The reaction In(CH3)2* → InCH3* + CH3(g) (desorption of a radical) at a surface P atom on otherwise bare InP(110) (1.47 nm² slab cell) was studied in RPBE//r2SCAN+rVV10 (remark: not checked against measurements; includes a rearrangement of the surface), where its calculated desorption energy equals 1.60 eV.

Within rev-vdW-DF2//r2SCAN+rVV10, the reaction CH3* → CH3(g) (desorption of a radical) at a surface As adatom on otherwise clean InAs(111)B-2×2 (with a bare neighbouring As atom, 1.92 nm² surface cell) (remark: not checked against measurements) is found to have a calculated desorption energy of 1.02 eV.

The reaction Cl* → Cl(g) (desorption of a radical) at a surface Ga atom on otherwise clean GaAs(001)-c(4×4)α (a neighbouring As bears nothing, the dimer is the middle one of its block, 1.28 nm² cell) was studied in RPBE//r2SCAN+rVV10 (remark: not checked against measurements), where its calculated desorption energy equals 2.92 eV.

Within rev-vdW-DF2//r2SCAN+rVV10, the reaction Cl* → Cl(g) (desorption of a radical) at a surface As atom on otherwise pristine InAs(001)-(2×4)β2 (a neighbouring As bears nothing, the dimer is a top one, 2.96 nm² cell) (remark: not checked against measurements) is found to have a calculated desorption energy of 2.12 eV.